First-principles data

According to r²SCAN+rVV10, the reaction Ga-O + NH3 → Ga-NH2 + H-O of one molecule with one Ga-O bond in a-InGaZnO4 (at one 2 Å bond picked for a low transition state, with the attacked Ga bonded to 5 O, and the leaving O to 2 Ga and 2 In at angles of 93°, 100° and 121° to the bond, with the molecule beside it, before it reacts) (remark: a learned potential made the glass; other bonds change too) has an attacked-Ga Bader charge of 1.94 e, a q_Bader(leaving O) of -1.31 e, a partial charge (Bader) on the molecule's N of -1.32 e and an AIM charge on the hydrogen atom being transferred of 0.47 e.